{"formula": "MnO8Pt3", "sg": "R-3m", "xc": "HSE", "computed direct band gap [eV]": 3.38, "computed SOC-corrected band gap [eV]": 3.14, "volumetric mass density [g/cm^3]": 8.24, "energy relative to the most stable decomposition products [meV atom⁻¹]": 54}
{"formula": "Sn5Sb6", "sg": "P4/nmm", "xc": "r²SCAN", "V/N [Å3/atom]": 29.7}